Calculated properties

formula	system	functional	remark	result
an antiparallel bilayer of MgCl2 on HfS2 in AbC BaC stacking	sites lettered from the bottom, anions in capitals, strained to a common lattice	r2SCAN+rVV10	not checked against measurements	relative energy ΔE (reference: AbC AcB stacking) 6.20 meV per unit cell; vdW gap d_vdW (atomic plane to atomic plane) 3.158 Å; electrostatic potential step Δφ across the slab (vacuum above minus below) 70.0 mV; frequency of the shearing vibration between rigid layers 15.9 cm⁻¹; rigid-layer breathing mode frequency 37.1 cm⁻¹; net number of electrons transferred per unit area from the lower layer to the upper layer -1.66 ×10¹² cm⁻²
antiparallel bilayer of CdI2-type ZnCl2 midway between AbC AcB and AbC BaC stacking	sites lettered from the bottom, anions in capitals	r2SCAN+rVV10	not checked against measurements	relative energy ΔE (reference: AbC AcB stacking) 9.95 meV per unit cell; vdW gap d_vdW (atomic plane to atomic plane) 3.183 Å
antiparallel bilayer of CdI2-type ZnCl2 on PtS2 in AbC CbA stacking	sites lettered from the bottom, anions in capitals, strained to a common lattice	DFT (LDA)	not checked against measurements	relative energy ΔE (reference: AbC AcB stacking) 46.31 meV per unit cell; vdW gap d_vdW (atomic plane to atomic plane) 3.595 Å; electrostatic potential step Δφ across the slab (vacuum above minus below) 78.4 mV
bilayer of PtSSe (Se-Pt-S from the bottom) on PtSSe (S-Pt-Se from the bottom) in AbC CbA stacking	sites lettered from the bottom, anions in capitals	DFT (LDA)	not checked against measurements	relative energy ΔE (reference: AbC AcB stacking) 110.80 meV per unit cell; vdW gap d_vdW (atomic plane to atomic plane) 3.758 Å
PtSSe/HfS2 heterobilayer, PtSSe top layer (S-Pt-Se from below) offset by 5/6 of the cell's long diagonal from AbC CbA stacking	sites lettered from the bottom, anions in capitals, strained to a common lattice, AbC AcB is at 1/3	r2SCAN+rVV10	not checked against measurements	relative energy ΔE (reference: AbC AcB stacking) 52.51 meV per unit cell; vdW gap d_vdW (atomic plane to atomic plane) 3.372 Å; electrostatic potential step Δφ across the slab (vacuum above minus below) 737.5 mV
a bilayer of HfSSe (S-Hf-Se from the bottom) on HfS2 with its upper layer shifted 5/12 of the cell's long diagonal from AbC CbA stacking	sites lettered from the bottom, anions in capitals, strained to a common lattice, AbC AcB is at 1/3	r2SCAN+rVV10	not checked against measurements	relative energy ΔE (reference: AbC AcB stacking) 6.63 meV per unit cell; vdW gap d_vdW (atomic plane to atomic plane) 3.138 Å; electrostatic potential step Δφ across the slab (vacuum above minus below) -16.0 mV
ZrSSe/HfSe2 heterobilayer, ZrSSe top layer (S-Zr-Se from below) offset by 5/6 of the cell's long diagonal from AbC CbA stacking	sites lettered from the bottom, anions in capitals, strained to a common lattice, AbC AcB is at 1/3	r2SCAN+rVV10	not checked against measurements	relative energy ΔE (reference: AbC AcB stacking) 37.23 meV per unit cell; vdW gap d_vdW (atomic plane to atomic plane) 3.420 Å; electrostatic potential step Δφ across the slab (vacuum above minus below) -111.5 mV
antiparallel bilayer of MgCl2 on SnS2 with its upper layer shifted 5/6 of the cell's long diagonal from AbC CbA stacking	sites lettered from the bottom, anions in capitals, strained to a common lattice, AbC AcB is at 1/3	r2SCAN+rVV10	not checked against measurements	relative energy ΔE (reference: AbC AcB stacking) 33.87 meV per unit cell; vdW gap d_vdW (atomic plane to atomic plane) 3.491 Å; electrostatic potential step Δφ across the slab (vacuum above minus below) 53.2 mV
an antiparallel bilayer of CdCl2 on HfSe2 midway between AbC AcB and AbC BaC stacking	sites lettered from the bottom, anions in capitals, strained to a common lattice	optB86b-vdW	not checked against measurements; sensitive to the choice of valence shells	relative energy ΔE (reference: AbC AcB stacking) 16.58 meV per unit cell; vdW gap d_vdW (atomic plane to atomic plane) 3.182 Å
a bilayer of SnSSe (S-Sn-Se from the bottom) on PtSe2 in AbC CbA stacking	sites lettered from the bottom, anions in capitals, strained to a common lattice	r2SCAN+rVV10	not checked against measurements	relative energy ΔE (reference: AbC AcB stacking) 74.64 meV per unit cell; vdW gap d_vdW (atomic plane to atomic plane) 3.770 Å; electrostatic potential step Δφ across the slab (vacuum above minus below) 338.7 mV
two-layer stack of CdCl2 atop ZrSe2 in the antiparallel registry lying halfway between AbC AcB and AbC BaC	sites lettered from the bottom, anions in capitals, strained to a common lattice	optB86b-vdW	not checked against measurements; sensitive to the choice of valence shells	relative energy ΔE (reference: AbC AcB stacking) 17.42 meV per unit cell; vdW gap d_vdW (atomic plane to atomic plane) 3.168 Å
ZrSSe on ZrS2 with the S plane at the interface (S-Zr-Se upward), midway between AbC AcB and AbC BaC stacking	sites lettered from the bottom, anions in capitals, strained to a common lattice	HSE06-D3(BJ) on r2SCAN+rVV10 geometries	not checked against measurements; sensitive to the layer spacing, which this method didn't relax	relative energy ΔE (reference: AbC AcB stacking) 18.71 meV per unit cell
bilayer of BiTeBr (Br-Bi-Te from the bottom) on BiTeBr (Te-Bi-Br from the bottom) midway between AbC AcB and AbC BaC stacking	sites lettered from the bottom, anions in capitals	DFT (LDA)	not checked against measurements	relative energy ΔE (reference: AbC AcB stacking) 19.29 meV per unit cell; vdW gap d_vdW (atomic plane to atomic plane) 2.943 Å